First-principles data

Formula, Space group, System, Theory, Remark, Result
gas-phase dissociation W(tBu)F5 → WF5 + tBu, -, -, ωB97M-V//ωB97X-D3(BJ), not checked against measurements, 0 K bond dissociation energy 1.66 eV
"HfO₂:(Gd,Ta) in the polar Pca2₁ phase, on 6.25% and 6.25% of cation sites respectively", -, "stress-free, one quasi-random Hf28Gd2Ta2O64 cell, uniform polarization reversal with oxygen crossing the cation planes, through Pbcm", GGA-PBEsol, not checked against measurements, "ferroelectric switching barrier 158.8 meV per formula unit; energy of the switched state referenced to the as-built state, dopants staying on the same sites 0.3 meV per formula unit; spontaneous polarization P_s (half the switched charge along c) 67.6 μC cm⁻²"
the reaction BN* → B* + N* on Al/Sc-terminated Al3Sc(111), -, -, rev-vdW-DF2, not checked against measurements; the surface itself rearranges; an adsorbed atom has sunk below the surface, reaction energy with each species adsorbed separately 0.47 eV
"TiSi₂(001) (Strukturbericht C54, clean surface)", -, "surface Ti atom (bonded to 8 Si, and to N of the adsorbate; level with the adsorbate-free surface's top heavy atom) beside intact adsorbed pyrrole, coverage 0.64 per nm²", r2SCAN+rVV10, "the thin slab distorts; the surface is metastable, as it has a lower form", shortest Ti–Si bond length 2.58 Å; longest Ti–Si bond length 3.06 Å; d(Ti–N_ads) 2.24 Å
amorphous SiO2 with 4.1 OH per nm², -, "band of the O-H stretch of hydrogen-bonded OH bonded to Si (the lower in wavenumber of 2 such; one mode per cell) at the reacting site after the step O-H* + SiMe3Cl → O-SiMe3* + HCl, 1.5 nm² cell", GGA-PBEsol, "not checked against measurements; one small patch, and a learned potential made the glass; the product may have lower forms; rough, from few k-points", total in-plane IR intensity per cell (both components added) 2600 km/mol
amorphous InGaZnO₄, -, "Zn atom (neighbours O at 2.00, 2.09, 2.09 and 2.17 Å; H at 1.71 Å; nearest metal In at 3.01 Å; 1.71 Å from the defect) at an O vacancy holding two H (charge 0; as two H on metals; the missing O was bonded to 2 Ga and 1 Zn; nearest metals Ga at 1.9 Å, Zn at 2.1 Å, Ga at 2.5 Å, Ga at 3.1 Å and Zn at 3.4 Å)", r2SCAN meta-GGA, such values missed their lab check; a learned potential made the glass, ⁶⁷Zn C_Q 14.7 MHz; quadrupolar asymmetry parameter η_Q 0.76
H-terminated Si₀.₅Ge₀.₅(100)-(2×1) (one H per dimer atom), -, "recoil ejection of GeH from the surface, kick along the outward normal to the group GeH as a whole, which has 2 Ge-Ge and 1 Ge-Si bonds to the surface and whose Ge lies 1.45 Å below the highest atom, 1.22 nm² cell at 0 K", r2SCAN meta-GGA, not checked against measurements, "E_removal (neutral GeH to infinite separation, unrelaxed) 6.03 eV"
ordered Hf₀.₅Zr₀.₅O₂, #7, "Zr vacancy (V_{Zr}), polar orthorhombic phase, Hf and Zr in alternate (001) planes, charge -3, spin 1/2, about C1 symmetry, nucleus: Hf with 7 O at 2.01 to 2.31 Å, 4.17 Å from the atom with the most spin", DD-PBE0 on HSE06 geometries, this charge is never the stable one; the isotropic part lacks core polarization, isotropic component of the ¹⁷⁷Hf hyperfine tensor 18.2 MHz; axial hyperfine constant b of hafnium-177 with A∥ = a + 2b 3.25 MHz
periodic (001) heterostructure of alternating B1-phase SrO and BaO layers, -, "1 and 1 cation planes in turn, stress-free, space group P4mm, pseudocubic axes a ≤ b", GGA-PBEsol, not checked against measurements, unit-cell dimension a 5.303 Å; cell length b 5.303 Å; lattice constant c 5.391 Å; formula-unit volume 37.90 Å³
a-InZnO (In:Zn = 1:3), -, "In atom (neighbours O at 2.09, 2.13, 2.14, 2.16 and 2.22 Å; nearest metal Zn at 2.96 Å; 4.01 Å from the defect) at interstitial H (charge 0; as H on metal; nearest metals Zn at 1.7 Å, Zn at 2.0 Å, Zn at 2.2 Å, Zn at 2.7 Å and Zn at 2.8 Å)", HSE06 on r2SCAN geometries, a learned potential made the glass; the structure isn't a minimum in HSE06; this form is never the stable one in HSE06, s contribution to the local spin moment in the PAW sphere -0.002 electrons; atomic p spin population (PAW sphere) 0.000 electrons; n_d↑ − n_d↓ in the atom's PAW sphere 0.002 electrons
CH₃CH(CH₃)C(CH₃)CH₃ on the Ru/Si-terminated CsCl-type RuSi(110) surface, -, -, rev-vdW-DF2, this method missed its lab check, formation energy ΔE_f with respect to gaseous CH₄ and H₂ 3.48 eV
amorphous In-Ga-Zn oxide (In:Ga:Zn = 1:3:2), -, "Zn atom (bonded to 4 O; to 5 O without the defect; 2.31 Å from the defect) at an O vacancy holding two H (charge +2; as one H on metal and a hydroxyl; the missing O was bonded to 1 In, 1 Ga and 2 Zn; nearest metals Ga at 1.7 Å, Zn at 2.1 Å, Zn at 2.3 Å, In at 2.8 Å and Ga at 3.5 Å)", r2SCAN meta-GGA, such values missed their lab check; a learned potential made the glass, ⁶⁷Zn C_Q 26.6 MHz; quadrupolar asymmetry parameter η_Q 0.67